We ran r2SCAN on orthorhombic SrCu<sub>3</sub>O<sub>4</sub> (space group Cmmm) (T = 600 K) and found that its lattice thermal conductivity along the a axis is 4.5 W/(m·K), its lattice thermal conductivity along the b axis is 4.1 W/(m·K) and its lattice part of the thermal conductivity along c is 1.6 W/(m·K).
When CoPdF6 (space group R-3) (at 600 K) is calculated with r²SCAN+U, the frequency below which phonons contribute 50% of κ<sub>L</sub> in 100 nm grains is 74 cm⁻¹ and the frequency below which phonons contribute 90% of κ<sub>L</sub> in 100 nm grains is 185 cm⁻¹.
We ran r2SCAN on tetragonal AlVO<sub>4</sub> (aluminium vanadate) (space group I-4) (remark: signs depend on the cell's orientation) and found that its r<sub>51</sub>^ion is -0.67 pm/V, its r<sub>13</sub>^ion is -0.42 pm/V, its r<sub>41</sub>^ion is 0.20 pm/V and its r<sub>63</sub>^ion is 0.21 pm/V.
We ran r²SCAN+rVV10 on tetragonal SrCaTe<sub>2</sub> (space group P4/mmm) (T = 600 K) and found that its median heat-carrier MFP is 13 nm, its median group speed of heat-conducting phonon modes is 1.9 km/s and its median τ<sub>ph</sub> (heat carriers) is 6.2 ps.
When orthorhombic Sr<sub>2</sub>ScAlO<sub>5</sub> (space group Ima2) is calculated with r2SCAN (remark: signs depend on the cell's orientation), the piezo constant e15 is -0.46 C/m2, the piezo constant e24 is -0.18 C/m2, the piezo constant e31 is -0.80 C/m2, the piezo constant e32 is -0.57 C/m2 and the piezo constant e33 is -0.12 C/m2.
When NiTe (space group R-3m) is calculated with r²SCAN+rVV10 (remark: without LO-TO splitting), the highest optical phonon frequency at Γ is 248 cm⁻¹.
When monoclinic LaSe<sub>2</sub> (lanthanum diselenide) (space group P2<sub>1</sub>/c) is calculated with r²SCAN + SOC (remark: The undoped crystal's own electrons and holes change the coefficient by 10 μV/K or more up to 10¹⁸ per cm³ at 600 K and up to 10¹⁹ at 900 K, and the second set's often at heavier doping and lower temperature too. Those values hang on the gap, and on giving electrons and holes the same relaxation time. r2SCAN usually makes a gap too narrow. HSE06 gives these bands a gap of 0.66 eV), the thermopower S at 300 K (undoped, direction of third-highest electrical conductivity) is -818 uV/K, the thermopower S at 600 K (undoped, direction of third-highest electrical conductivity) is -480 uV/K and the thermopower S at 900 K (undoped, direction of third-highest electrical conductivity) is -362 uV/K.
When monoclinic HfZrO<sub>4</sub> (HZO) (space group P2<sub>1</sub>) is calculated with r2SCAN, the peak electromechanical coupling k² of the shear thickness mode is 2.2 %, the highest transverse thin-film piezoelectric coefficient e<sub>31</sub>,f is 1.51 C/m2 and the maximum piezoelectric energy-harvesting figure of merit (FOM) is 10.2 GPa.
When monoclinic MgGeF<sub>4</sub> (space group C2) (T = 300 K) is calculated with r²SCAN+rVV10, the median heat-carrier MFP is 13 nm, the median group speed of heat-conducting phonon modes is 2.0 km/s and the median τ<sub>ph</sub> (heat carriers) is 6.5 ps.
When Ca2SnS4 (space group Pnma) (at 600 K) is calculated with r²SCAN+rVV10, the lattice thermal conductivity along the a axis is 1.3 W/(m·K), the lattice thermal conductivity along the b axis is 1.9 W/(m·K) and the lattice part of the thermal conductivity along c is 2.1 W/(m·K).
We ran r²SCAN+rVV10 on tetragonal Ba<sub>2</sub>OTe (space group P4/nmm) (T = 300 K) and found that its cubic anharmonic force as a percentage of the harmonic force at classical thermal displacements is 19, its percent of heat-carrying phonon scattering due to four-phonon processes is 16 and its Wigner coherence term as a percentage of total κ<sub>L</sub> is 4.
When TlFeBr3 (space group Pnma) (at 300 K) is calculated with r²SCAN+U+rVV10, the median heat-carrier MFP is 11 nm, the median group speed of heat-conducting phonon modes is 1.2 km/s and the median τ<sub>ph</sub> (heat carriers) is 8.3 ps.
We ran r²SCAN and r²SCAN+rVV10 on monoclinic KLaGeS<sub>4</sub> (space group P2<sub>1</sub>) and found that its wavenumber of the highest-lying longitudinal polar phonon is 441 cm⁻¹.
We ran r2SCAN on tetragonal La<sub>3</sub>Si<sub>6</sub>N<sub>11</sub> (space group P4bm) and found that its elastic stiffness C11 is 316 GPa, its elastic stiffness C12 is 135 GPa, its elastic stiffness C13 is 76.1 GPa, its elastic stiffness C33 is 275 GPa, its elastic stiffness C44 is 91.6 GPa and its elastic stiffness C66 is 141 GPa.
When Pb15TiO17 (space group Pmm2) is calculated with r²SCAN and r²SCAN+rVV10, the wavenumber of the highest-lying longitudinal polar phonon is 791 cm⁻¹.
When holes in tetragonal Ti<sub>3</sub>Ni<sub>4</sub>Sb<sub>4</sub> (space group I-42m) is calculated with HSE06 + SOC, the peak τ-scaled power factor σS²/τ at 300 K under the constraint abs(S) ≥ 100 μV K⁻¹ is 18 ×10¹⁰ W/(m K² s).
We ran r2SCAN on SrNi2P2 (space group I4/mmm) and found that its relative increase in electrical resistivity with temperature at 300 K is 0.37 % per K, its resistivity ρ at T = 77 K is 4.8 μΩ-cm, its 8 nm wire resistivity at 300 K along the best of three axes is 32 μΩ-cm, its current-weighted MFP at 300 K is 3.9 nm, its Drude relaxation time at 300 K is 6.7 fs and its electronic thermal conductivity from the Wiedemann–Franz law at 300 K is 24 W/(m·K).
When triclinic Mn<sub>5</sub>O<sub>9</sub>F (space group P1) (T = 600 K) is calculated with r²SCAN+U+rVV10, the cubic anharmonic force as a percentage of the harmonic force at classical thermal displacements is 19, the percent of heat-carrying phonon scattering due to four-phonon processes is 8 and the Wigner coherence term as a percentage of total κ<sub>L</sub> is 4.
We ran r²SCAN + SOC on electrons in the conduction band of trigonal MgCdSeS (space group P3m1) and found that its S at carrier concentration 1e+18 cm⁻³ and T = 600 K is -370 uV/K, its S at carrier concentration 1e+19 cm⁻³ and T = 600 K is -184 uV/K and its S at carrier concentration 1e+20 cm⁻³ and T = 600 K is -58 uV/K.
We ran r²SCAN + SOC on holes in rhombohedral Hf<sub>2</sub>Ru<sub>3</sub>Sb<sub>2</sub> (space group R3m) (remark: The undoped crystal's own electrons and holes change the coefficient by 10 μV/K or more up to 10¹⁸ per cm³ at 600 K and up to 10¹⁹ at 900 K, and the second set's often at heavier doping and lower temperature too. Those values hang on the gap, and on giving electrons and holes the same relaxation time. HSE06 gives these bands a gap of 1.05 eV) and found that its S at carrier concentration 1e+18 cm⁻³ and T = 900 K is 341 uV/K, its S at carrier concentration 1e+19 cm⁻³ and T = 900 K is 358 uV/K, its S at carrier concentration 1e+20 cm⁻³ and T = 900 K is 239 uV/K and its S at carrier concentration 1e+21 cm⁻³ and T = 900 K is 90 uV/K.
When electrons in the conduction band of cubic Cu<sub>2</sub>MoO<sub>4</sub> (space group Fd-3m) is calculated with r²SCAN + SOC (remark: The undoped crystal's own electrons and holes change the coefficient by 10 μV/K or more up to 10¹⁹ per cm³ at 900 K, and the second set's often at heavier doping and lower temperature too. Those values hang on the gap, and on giving electrons and holes the same relaxation time. r2SCAN usually makes a gap too narrow. HSE06 gives these bands a gap of 1.94 eV), the S at carrier concentration 1e+18 cm⁻³ and T = 900 K is -393 uV/K, the S at carrier concentration 1e+19 cm⁻³ and T = 900 K is -563 uV/K, the S at carrier concentration 1e+20 cm⁻³ and T = 900 K is -465 uV/K and the S at carrier concentration 1e+21 cm⁻³ and T = 900 K is -269 uV/K.
We ran r2SCAN on 3C-silicon carbide (space group F-43m) and found that its electron polaron coupling constant α is 0.304, its polaronic binding energy of a conduction electron is 37 meV, its polaron effective mass m*<sub>p</sub> (electron) is 0.31 m₀, its hole polaron coupling constant (Froehlich alpha) is 0.518, its hole polaron binding energy is 63 meV and its hole polaron effective mass is 0.85 m₀.
We ran r2SCAN on rhombohedral Ba<sub>2</sub>Mg(BO<sub>3</sub>)<sub>2</sub> (space group R-3m) and found that its constant-volume specific heat capacity at 298 K is 0.453 J g⁻¹ K⁻¹.
We ran r2SCAN on orthorhombic Ag<sub>2</sub>(NO<sub>3</sub>)Br (space group Pnma) (remark: has imaginary modes) and found that its high-frequency relative permittivity is 3.94, its real part of the refractive index is 1.98, its birefringence Δn is 0.147, its R (below E<sub>g</sub>) is 0.109, its electronic polarisability is 13.1 Å³ per formula unit and its wavenumber of the highest-lying longitudinal polar phonon is 1407 cm⁻¹.